With r2SCAN, we obtain for B2 AlNi (#221) a ρ_calc of 6.06 g/cm³, a decomposition energy (negative if stable) of -57 meV per atom, an E_coh of 4.80 eV per atom and a density of states at the Fermi energy of 0.39 per eV per atom. When AlNi (Pm-3m) is measured, the density is 5.9 g/cm³ (B2).
Calculations on Mg₃O₈V₂ (#64) with HSE06 yield a frequency of the highest optical mode at Γ calculated with the HSE06 hybrid functional, neglecting LO–TO splitting of 951 cm-1, a Raman scattering efficiency of the strongest peak above 50 cm⁻¹ (HSE06) of 162.9 10⁻⁹ per cm and steradian, a total Raman dS/dΩ (HSE06, non-LO modes with ω > 50 cm⁻¹) of 389.0 10⁻⁹ per cm and steradian, a fraction of the total integrated Raman intensity in the strongest peak (HSE06) of 42 % and a position of the strongest Raman peak (HSE06) of 911 cm-1.
Calculations on BFe₆Ge₂ (#189) with r2SCAN yield a formation energy from the elements of -0.1 eV per atom.
Calculations on BNa₃S₃ (#15) with r2SCAN yield a shear modulus of elasticity of 16 GPa and a Young's modulus E of 38 GPa.
With r2SCAN, we obtain for N₄O₉Ra₃Si₆ (#143) a net magnetization of 0.0 Bohr magnetons per atom.
With r2SCANh, we obtain for Ag2HgSnTeSe3 (Cm) a theoretical smallest valence-to-conduction band separation at the same k-point of 0.31 eV, a ρ_calc of 6.36 g/cm³ and a decomposition energy (negative if stable) of 9 meV per atom.
With Boltzmann equation in r2SCAN, we obtain for C₃Lu₂N₆ (#167) a wave-like tunneling fraction of the lattice thermal conductivity at 300 K from the Boltzmann transport equation with r2SCAN of 9.12 %, a ratio of largest to smallest principal lattice thermal conductivity at 300 K from the phonon Boltzmann equation at the r²SCAN level of 1.71, a lattice thermal conductivity along the least conductive direction at 300 K (BTE, r2SCAN) of 2.75 W/(m K), a mean relative phonon linewidth at 300 K (r2SCAN) of 2.6 % and an average lattice thermal conductivity at 300 K (r2SCAN) of 3.39 W/(m K).
Calculations on Ge₂ThZn (#139) with r2SCAN+rVV10 yield an energy width of the hyperbolic regime of 0.00 eV, a C*ab of 6, a lightness L* of 77, an a* value of -1, a b* value of -5 and a minimum plasma frequency over polarization directions of 1.53 eV.
Calculations on N₂SmTa (#62) with r2SCAN, from the optical spectrum yield a Drude plasma frequency of 2.58 eV.
With r2SCAN+rVV10, we obtain for half-Heusler BiPtY(100) a workfunction of 3.8 eV.
Calculations on BiSe₂Tl (#166) (temperature: 600, bands: hse06, doping: 19) with Boltzmann transport at a constant relaxation time (r2SCAN's bands fitted to HSE06's, with spin-orbit coupling) yield a Seebeck coefficient at 600 K and an electron concentration of 10¹⁹ cm⁻³ in the constant relaxation time approximation of -164 uV/K, a conductivity mass of electrons (n = 10¹⁹ cm⁻³, T = 600 K) of 0.17 m₀, a complexity factor at 600 K under 10¹⁹ cm⁻³ electron doping of 1.1, a maximum n-type power factor at 600 K (τ = 10 fs) of 16.0 μW/(cm K²), a doping-optimised n-type power factor along the most favourable axis at 600 K for a 10 fs scattering time of 16.9 μW/(cm K²) and an n-type power factor anisotropy at 600 K (best-axis peak over worst-axis value at the same doping) of 1.2.
Calculations on Bi₂In₅Te (#140) with r2SCAN+rVV10 yield a formation energy from the elements of -0.1 eV per atom.
With time-dependent r2SCAN, we obtain for Mg3MnRh4 (Pmmm) an energy loss at the strongest EEL peak by time-dependent density functional theory of 23.9 eV.
With r2SCAN+rVV10, we obtain for Nb₃S₃Ta₆Te₂ (#11) an atomic volume of 19 Å3/atom.
With r2SCAN+rVV10 with the gap of HSE06, with independent particles, we obtain for RbSc5Te8 (C2/m) an imaginary part of the film's refractive index at 193 nm of 1.43 and a n_film(193 nm) of 1.75.
Calculations on the (212) surface of TiAuGa2 (P4/mmm) with r2SCAN yield a workfunction of 4.4 eV.